Simulation summary

SrNi2SiGe (I4mm) | DFT (r2SCAN) | mean density of states in a window of roughly ±0.2 eV centred on EF: 0.563 states/eV per atom
NiPt₂Lu (#123) | DFT (LDA) | mean density of states in a window of roughly ±0.2 eV centred on EF: 0.865 states/eV per atom | Fermi-surface average of vF: 2.939 10⁵ m/s | spin polarization around the Fermi energy: -17.16 % | maximum site-projected spin moment: 0.206 Bohr magnetons
BaRu2SbP (I4mm) | rSCAN | mean density of states in a window of roughly ±0.2 eV centred on EF: 0.399 states/eV per atom
RhKF₆ (#148), -2% biaxial strain parallel to (101̄0) | DFT (LDA) | mean density of states in a window of roughly ±0.2 eV centred on EF: 0.771 states/eV per atom | spin polarization around the Fermi energy: -99.36 % | maximum site-projected spin moment: 1.100 Bohr magnetons